amorphous SiO2 with 4.1 OH/nm², Mo(CO)6 adsorbed on a full inhibitor layer of methanesulfonic acid (bound by MeSO3H + OH* → CH3SO3* + H2O; 3.4 per nm²), A = 1.45 nm² per cell by optB88-vdW//r2SCAN+rVV10 (remark: not checked against measurements; one patch of a glass that a learned potential made; the slab has a lower form) -> molecular adsorption energy (negative if bound) -0.78 eV